Calculated properties

crystal	symmetry	case	functional	result
Rh-In compound RhIn2	-	(10-10)-cut slab, approx. thickness 13 Å, Al instead of the outermost In	HSE12s	computed bandgap energy 0.0 eV
orthorhombic Mo2C	-	-	PBEsol+DMFT	largest local d moment surviving at long times in the paramagnet 0.119 Bohr magnetons; largest equal-time local magnetic moment of any d shell 1.751 Bohr magnetons
Sr-Pt-Pd compound Sr6Pt2Pd	-	(10-10)-cut slab, roughly 13 angstroms thick, using the ordered phase's crystallographic axes	HSE06	computed bandgap energy 0.0 eV
barium aluminum telluride BaAl2Te4	P4/nbm, #125	(100) surface, film 12.7 angstroms in thickness	r2SCAN+D3(BJ)	EA 3.5 eV